First-principles data

According to optB88-vdW//rev-vdW-DF2, Al(CH3)3 adsorbed on Al-terminated Al3Ta(110) precovered with 3.6 N(CH3)2 per nm² (1.4 nm² cell) (remark: the same calculation in rev-vdW-DF2 missed its lab check on clean surfaces; it may split as it lands; an adsorbed state may be short-lived; it binds differently on the clean surface) has a change in adsorption energy relative to the clean surface (positive = weaker binding) of 0.44 eV. At the r2SCAN+rVV10//rev-vdW-DF2 level, SiH3CH3 adsorbed on Si-terminated C54-TiSi2(111) precovered with 3.7 N(CH3)2 per nm² (1.36 nm² cell) (remark: the same calculation in rev-vdW-DF2 missed its lab check on clean surfaces; it binds differently on the clean surface) shows a change in adsorption energy relative to the clean surface (positive = weaker binding) of 0.16 eV. At the rev-vdW-DF2 level, SiH2CH3 on Co/Si-terminated CoSi(100) with 1.3 iPr-amd nm⁻² preadsorbed (1.56 nm² cell, iPr-amd: N,N'-diisopropylacetamidinate) (remark: this method missed its lab check on clean surfaces; the clean surface's cell may differ in width) shows a change in adsorption energy relative to the clean surface (positive = weaker binding) of -0.06 eV. According to optB88-vdW//rev-vdW-DF2, CH adsorbed on Si-terminated tetragonal WSi2(112) precovered with 4.8 F per nm² (1.24 nm² cell) (remark: the same calculation in rev-vdW-DF2 missed its lab check on clean surfaces; the surface itself rearranges) has a change in adsorption energy relative to the clean surface (positive = weaker binding) of 0.01 eV. At the optB88-vdW//rev-vdW-DF2 level, N2 adsorbed on Rh(111) precovered with 1.9 (EtCp) per nm² (1.57 nm² cell) (remark: the same calculation in rev-vdW-DF2 missed its lab check on clean surfaces; the clean surface's cell may differ in width) shows a change in adsorption energy relative to the clean surface (positive = weaker binding) of -0.02 eV. At the r2SCAN+rVV10//rev-vdW-DF2 level, Co(acac)3 adsorbed on Si-terminated CoSi2(111) precovered with 2.0 N(CH3)2 per nm² (1.49 nm² cell, acac: acetylacetonate) (remark: the same calculation in rev-vdW-DF2 missed its lab check on clean surfaces; it binds differently on the clean surface) shows a change in adsorption energy relative to the clean surface (positive = weaker binding) of 0.23 eV. According to r2SCAN+rVV10//rev-vdW-DF2, Mo(cyclo[CCHCHCHCHCH]) adsorbed on Mo(321) precovered with 7.2 C atoms per nm² (1.11 nm² cell) (remark: the same calculation in rev-vdW-DF2 missed its lab check on clean surfaces; the surface itself rearranges; the layer rearranges into a higher form than its reference, and a lower one may exist; an adsorbate's ring lies on the surface, and has nearly left its metal) has a change in adsorption energy relative to the clean surface (positive = weaker binding) of -0.45 eV. According to optB88-vdW//rev-vdW-DF2, Al(CH3)2 adsorbed on the mixed aluminum/cobalt-terminated (110) face of CoAl already covered with 6.6 chlorine atoms per square nanometer (0.91 nm² cell) (remark: the same calculation in rev-vdW-DF2 missed its lab check on clean surfaces; an adsorbed state may be short-lived; it binds differently on the clean surface) has a change in adsorption energy relative to the clean surface (positive = weaker binding) of -0.05 eV. According to RPBE//rev-vdW-DF2, atomic I adsorbed on Ru(0001) precovered with 1.3 cod per nm² (1.59 nm² cell, cod: 1,5-cyclooctadiene) (remark: the same calculation in rev-vdW-DF2 missed its lab check on clean surfaces; the clean surface's cell may differ in width) has a change in adsorption energy relative to the clean surface (positive = weaker binding) of 0.13 eV. According to r2SCAN+rVV10//rev-vdW-DF2, HCHO on Ir(111) with 2.9 preadsorbed PF3 per nm² (1.03 nm² cell) (remark: the same calculation in rev-vdW-DF2 missed its lab check on clean surfaces; an adsorbed state may be short-lived) has a change in adsorption energy relative to the clean surface (positive = weaker binding) of 0.03 eV. At the rev-vdW-DF2 level, SiCl4* on Si-precovered Ni-terminated δ-Ni2Si(100) (cell axes ordered b < a < c, 15.3 Si per nm²) (1.05 nm² cell) (remark: this method missed its lab check on clean surfaces; it binds differently on the clean surface) shows a change in adsorption energy relative to the clean surface (positive = weaker binding) of 0.48 eV. At the optB88-vdW//rev-vdW-DF2 level, Si3H8 adsorbed on Si-terminated Mo3Si(110) precovered with 8.9 Cl per nm² (1.35 nm² cell) (remark: the same calculation in rev-vdW-DF2 missed its lab check on clean surfaces; it may split as it lands; it binds differently on the clean surface) shows a change in adsorption energy relative to the clean surface (positive = weaker binding) of 1.46 eV. According to r2SCAN+rVV10//rev-vdW-DF2, Al(N(CH3)2)3 adsorbed on Al-terminated RuAl(100) precovered with 5.0 Cl per nm² (1.61 nm² cell) (remark: the same calculation in rev-vdW-DF2 missed its lab check on clean surfaces; it binds differently on the clean surface) has a change in adsorption energy relative to the clean surface (positive = weaker binding) of -0.69 eV. At the RPBE//rev-vdW-DF2 level, SiCl4 on Ni/Si-terminated NiSi(111) with 1.3 iPr-amd nm⁻² preadsorbed (1.54 nm² cell, iPr-amd: N,N'-diisopropylacetamidinate) (remark: the same calculation in rev-vdW-DF2 missed its lab check on clean surfaces; the clean surface's cell may differ in width) shows a change in adsorption energy relative to the clean surface (positive = weaker binding) of -0.08 eV. At the RPBE//rev-vdW-DF2 level, NbH3Cp2 adsorbed on Si-terminated NbSi2(10-12) precovered with 4.9 I per nm² (2.05 nm² cell) (remark: the same calculation in rev-vdW-DF2 missed its lab check on clean surfaces; the surface itself rearranges; the clean surface was searched harder than the layer) shows a change in adsorption energy relative to the clean surface (positive = weaker binding) of 0.62 eV. At the RPBE//rev-vdW-DF2 level, adsorbed H2 on the mixed Ru/Si-terminated (110) surface of CsCl-type RuSi with a precoverage of 14.4 H atoms per nm² (0.97 nm² cell) (remark: the same calculation in rev-vdW-DF2 missed its lab check on clean surfaces; it binds differently on the clean surface) shows a change in adsorption energy relative to the clean surface (positive = weaker binding) of 0.14 eV.